Calculated properties

| Formula | Symmetry | Method | Film extinction coefficient at 365 nm | Refractive index n of the film at 365 nm |
|---|---|---|---|---|
| full-Heusler AuBa<sub>2</sub>Sb | - | r2SCAN with the gap of HSE06, with independent particles | 2.69 | 1.67 |
| WRe3O | P-3m1 | r2SCAN, with independent particles | 2.51 | 3.75 |